DFT results

r2SCAN predicts that orthorhombic BaY$_{2}$S$_{4}$ [Pnma] has a density ρ of 4.07 g cm⁻³, an energy above the convex hull of competing phases of -74 meV/atom and a cohesive energy of 5.64 eV per atom. Experimentally, it has a density of 4.03 g/cm³ (CaFe2O4 type, X-ray density).
r²SCAN+rVV10 predicts that CrB-type yttrium monosilicide [Cmcm] has a density ρ of 4.50 g cm⁻³, an energy above the convex hull of competing phases of -79 meV/atom, a cohesive energy of 5.50 eV per atom and an electronic DOS g(E$_{F}$) of 0.47 per eV per atom. In experiments on YSi (Cmcm), the density is 4.53 g/cm³ (X-ray).
r2SCAN predicts that rhombohedral CaHfN$_{2}$ [R$\bar{3}$m] has a fraction of the positive contribution to thermal expansion canceled by modes with negative Grüneisen parameters at 300 K (r2SCAN) of 0.00 % and a direction-averaged CLTE at 300 K (full QHA with r2SCAN) of 9.2 ×10⁻⁶ K⁻¹.
r²SCAN+rVV10 gives orthorhombic CsSn$_{6}$Te$_{8}$ [Immm] a total magnetic moment per atom of 0.00 μB/atom.
GW (G0W0@r²SCAN) predicts that monoclinic aluminum niobate [C2/m] (start: r²SCAN) has a calculated band-gap energy of 5.93 eV.
r2SCAN predicts that a (312)-oriented surface of tetragonal SrMg$_{2}$Au$_{4}$ [I4/mmm] has an electron work function of 3.77 eV.
r2SCAN gives orthorhombic Sc$_{3}$AlO$_{6}$ [Cmc2$_{1}$] a cell volume per atom of 10.9 A^3/atom.
HSE06 gives Ca4OF6 [P42/nmc] (temperature: 300) a κ$_{L}$,c (300 K, BTE, HSE06) of 4.40 W/m-K.